DFT results

| formula | symmetry | case | theory | result |
|---|---|---|---|---|
| orthorhombic IrSbS | Pca2_1, #29 | carriers: holes | HSE | HSE06 hole effective mass along the lightest direction 0.68 m_0; largest principal hole effective mass (HSE06) 0.87 m_0; assured valence-band density of states effective mass at the HSE06 level 1.35 m_0; Nv*K* for holes (HSE06) 3.2; assured Nv*K* for holes (HSE06) 2.1; minimum vertical separation between the two highest valence bands near the VBM (HSE06) 0.08 eV |
| monoclinic MgZnBe2Te4 | Pc, #7 | carriers: holes | HSE | HSE06 hole effective mass along the lightest direction 0.38 m_0; largest principal hole effective mass (HSE06) 0.99 m_0; assured valence-band density of states effective mass at the HSE06 level 0.49 m_0; Nv*K* for holes (HSE06) 0.9; assured Nv*K* for holes (HSE06) 0.9; minimum vertical separation between the two highest valence bands near the VBM (HSE06) 0.06 eV |
| monoclinic Ga3AlN4 | P2_1/m, #11 | carriers: holes | HSE | HSE06 hole effective mass along the lightest direction 0.30 m_0; assured valence-band density of states effective mass at the HSE06 level 1.72 m_0; Nv*K* for holes (HSE06) 3.4; assured Nv*K* for holes (HSE06) 3.4; minimum vertical separation between the two highest valence bands near the VBM (HSE06) 0.32 eV |
| orthorhombic SrAg2GeS4 | I222, #23 | carriers: holes | HSE | HSE06 hole effective mass along the lightest direction 0.33 m_0; largest principal hole effective mass (HSE06) 0.82 m_0; assured valence-band density of states effective mass at the HSE06 level 0.46 m_0; Nv*K* for holes (HSE06) 1.1; assured Nv*K* for holes (HSE06) 1.1; minimum vertical separation between the two highest valence bands near the VBM (HSE06) 1.82 eV |
| Be4TeS3 | Pmc21 | carriers: holes | HSE | HSE06 hole effective mass along the lightest direction 0.39 m_0; largest principal hole effective mass (HSE06) 1.37 m_0; assured valence-band density of states effective mass at the HSE06 level 0.73 m_0; Nv*K* for holes (HSE06) 1.0; assured Nv*K* for holes (HSE06) 1.0; minimum vertical separation between the two highest valence bands near the VBM (HSE06) 0.07 eV |
| monoclinic IrSiS | P2_1/c, #14 | carriers: holes | HSE | HSE06 hole effective mass along the lightest direction 0.31 m_0; largest principal hole effective mass (HSE06) 1.63 m_0; assured valence-band density of states effective mass at the HSE06 level 0.57 m_0; Nv*K* for holes (HSE06) 1.3; assured Nv*K* for holes (HSE06) 1.3; minimum vertical separation between the two highest valence bands near the VBM (HSE06) 0.09 eV |
| orthorhombic Ga3AsS3 | P222_1, #17 | carriers: holes | HSE | HSE06 hole effective mass along the lightest direction 0.56 m_0; largest principal hole effective mass (HSE06) 1.17 m_0; assured valence-band density of states effective mass at the HSE06 level 0.76 m_0; Nv*K* for holes (HSE06) 0.9; assured Nv*K* for holes (HSE06) 0.9; minimum vertical separation between the two highest valence bands near the VBM (HSE06) 0.03 eV |
| monoclinic AgMgBeAlTe4 | Pc, #7 | carriers: holes | HSE | HSE06 hole effective mass along the lightest direction 0.41 m_0; largest principal hole effective mass (HSE06) 1.12 m_0; assured valence-band density of states effective mass at the HSE06 level 0.58 m_0; Nv*K* for holes (HSE06) 0.9; assured Nv*K* for holes (HSE06) 0.9; minimum vertical separation between the two highest valence bands near the VBM (HSE06) 0.04 eV |
| orthorhombic ZnAl2As2Te | Cmc2_1, #36 | carriers: holes | HSE | HSE06 hole effective mass along the lightest direction 0.30 m_0; largest principal hole effective mass (HSE06) 1.12 m_0; assured valence-band density of states effective mass at the HSE06 level 0.46 m_0; Nv*K* for holes (HSE06) 0.9; assured Nv*K* for holes (HSE06) 0.9; minimum vertical separation between the two highest valence bands near the VBM (HSE06) 0.08 eV |
| tetragonal Mg2CdZnTe4 | I-4, #82 | carriers: holes | HSE | HSE06 hole effective mass along the lightest direction 0.66 m_0; largest principal hole effective mass (HSE06) 0.71 m_0; assured valence-band density of states effective mass at the HSE06 level 0.94 m_0; Nv*K* for holes (HSE06) 1.6; assured Nv*K* for holes (HSE06) 1.6; minimum vertical separation between the two highest valence bands near the VBM (HSE06) 0.01 eV |
| orthorhombic Mg2CdS3 | Cmc2_1, #36 | carriers: holes | HSE | HSE06 hole effective mass along the lightest direction 1.29 m_0; largest principal hole effective mass (HSE06) 2.46 m_0; assured valence-band density of states effective mass at the HSE06 level 1.93 m_0; Nv*K* for holes (HSE06) 1.1; assured Nv*K* for holes (HSE06) 1.1; minimum vertical separation between the two highest valence bands near the VBM (HSE06) 0.01 eV |
| monoclinic Tl3In3SiS8 | Cc, #9 | carriers: holes | HSE | HSE06 hole effective mass along the lightest direction 0.64 m_0; largest principal hole effective mass (HSE06) 1.84 m_0; assured valence-band density of states effective mass at the HSE06 level 0.88 m_0; Nv*K* for holes (HSE06) 1.3; assured Nv*K* for holes (HSE06) 1.1; minimum vertical separation between the two highest valence bands near the VBM (HSE06) 0.07 eV |
| monoclinic MgInAlP2Se | Pc, #7 | carriers: holes | HSE | HSE06 hole effective mass along the lightest direction 0.23 m_0; largest principal hole effective mass (HSE06) 37.26 m_0; assured valence-band density of states effective mass at the HSE06 level 1.17 m_0; Nv*K* for holes (HSE06) 3.3; assured Nv*K* for holes (HSE06) 3.3; minimum vertical separation between the two highest valence bands near the VBM (HSE06) 0.06 eV |
| Cs2Rb2BaSrTh2O8 | Pma2 | carriers: holes | HSE | HSE06 hole effective mass along the lightest direction 2.29 m_0; largest principal hole effective mass (HSE06) 7.92 m_0; assured valence-band density of states effective mass at the HSE06 level 2.96 m_0; Nv*K* for holes (HSE06) 0.8; assured Nv*K* for holes (HSE06) 0.8; minimum vertical separation between the two highest valence bands near the VBM (HSE06) 0.01 eV |
| tetragonal MgCdZn2Be4Te8 | P-4, #81 | carriers: holes | HSE | HSE06 hole effective mass along the lightest direction 0.49 m_0; largest principal hole effective mass (HSE06) 0.49 m_0; assured valence-band density of states effective mass at the HSE06 level 0.79 m_0; Nv*K* for holes (HSE06) 2.0; assured Nv*K* for holes (HSE06) 2.0; minimum vertical separation between the two highest valence bands near the VBM (HSE06) 0.00 eV |
| ZnGa2P2S | Pmn21 | carriers: holes | HSE | HSE06 hole effective mass along the lightest direction 0.15 m_0; HSE06 hole DOS mass 0.95 m_0; assured valence-band density of states effective mass at the HSE06 level 0.95 m_0; Nv*K* for holes (HSE06) 4.6; assured Nv*K* for holes (HSE06) 4.6; minimum vertical separation between the two highest valence bands near the VBM (HSE06) 0.15 eV |
| orthorhombic Be2Ga5P5Se2 | Imm2, #44 | carriers: holes | HSE | HSE06 hole effective mass along the lightest direction 0.15 m_0; largest principal hole effective mass (HSE06) 36.78 m_0; assured valence-band density of states effective mass at the HSE06 level 0.77 m_0; Nv*K* for holes (HSE06) 3.2; assured Nv*K* for holes (HSE06) 3.2; minimum vertical separation between the two highest valence bands near the VBM (HSE06) 0.10 eV |
| monoclinic AgGeH2SI3 | Cc, #9 | carriers: holes | HSE | HSE06 hole effective mass along the lightest direction 0.46 m_0; largest principal hole effective mass (HSE06) 0.76 m_0; assured valence-band density of states effective mass at the HSE06 level 0.58 m_0; Nv*K* for holes (HSE06) 0.9; assured Nv*K* for holes (HSE06) 0.9; minimum vertical separation between the two highest valence bands near the VBM (HSE06) 0.20 eV |
| orthorhombic TlGeCl3 | Pna2_1, #33 | carriers: holes | HSE | HSE06 hole effective mass along the lightest direction 0.41 m_0; largest principal hole effective mass (HSE06) 0.92 m_0; assured valence-band density of states effective mass at the HSE06 level 0.60 m_0; Nv*K* for holes (HSE06) 1.0; assured Nv*K* for holes (HSE06) 1.0; minimum vertical separation between the two highest valence bands near the VBM (HSE06) 0.58 eV |
| sulvanite copper tantalum sulfide | - | carriers: holes | HSE | HSE06 hole effective mass along the lightest direction 1.02 m_0; largest principal hole effective mass (HSE06) 1.02 m_0; assured valence-band density of states effective mass at the HSE06 level 1.27 m_0; Nv*K* for holes (HSE06) 1.4; assured Nv*K* for holes (HSE06) 1.4; minimum vertical separation between the two highest valence bands near the VBM (HSE06) 0.04 eV |
| orthorhombic CdBeS2 | Pna2_1, #33 | carriers: holes | HSE | HSE06 hole effective mass along the lightest direction 0.65 m_0; largest principal hole effective mass (HSE06) 1.68 m_0; assured valence-band density of states effective mass at the HSE06 level 1.06 m_0; Nv*K* for holes (HSE06) 1.1; assured Nv*K* for holes (HSE06) 1.1; minimum vertical separation between the two highest valence bands near the VBM (HSE06) 0.03 eV |
| monoclinic digallium trisulfide | Cc, #9 | carriers: holes | HSE | HSE06 hole effective mass along the lightest direction 0.57 m_0; largest principal hole effective mass (HSE06) 7.74 m_0; assured valence-band density of states effective mass at the HSE06 level 2.32 m_0; Nv*K* for holes (HSE06) 2.9; assured Nv*K* for holes (HSE06) 2.7; minimum vertical separation between the two highest valence bands near the VBM (HSE06) 0.51 eV |
| orthorhombic AgMgAlTe3 | C222_1, #20 | carriers: holes | HSE | HSE06 hole effective mass along the lightest direction 0.61 m_0; largest principal hole effective mass (HSE06) 0.83 m_0; assured valence-band density of states effective mass at the HSE06 level 0.63 m_0; Nv*K* for holes (HSE06) 0.8; assured Nv*K* for holes (HSE06) 0.8; minimum vertical separation between the two highest valence bands near the VBM (HSE06) 0.07 eV |
| monoclinic InAlS2 | C2/c, #15 | carriers: holes | HSE | HSE06 hole effective mass along the lightest direction 0.59 m_0; largest principal hole effective mass (HSE06) 3.84 m_0; assured valence-band density of states effective mass at the HSE06 level 1.76 m_0; Nv*K* for holes (HSE06) 1.7; assured Nv*K* for holes (HSE06) 1.7; minimum vertical separation between the two highest valence bands near the VBM (HSE06) 0.22 eV |